Calculated properties

formula & space group & system & theory & remark & mean electron effective mass [electron masses] & measured \\
\hline
C7H10NO5P & P-1 & - & N12 & - & 2.99 & - \\
InGaZnO$_4$ & R3m, rhombohedral & +1.5% biaxial strain in the (10-10) plane & DFT-r2SCAN & - & 0.22 & unstrained InGaZnO4 (amorphous): electron mass 0.34 m_e \\
LiNbWO$_6$ & P$\bar{4}$2$_1$m, tetragonal & - & DFT-PBEsol & doubtful & 0.83 & - \\
ordered BeSiP$_{0.5}$As$_{1.5}$ & C2, monoclinic & - & mTASK & - & 0.36 & - \\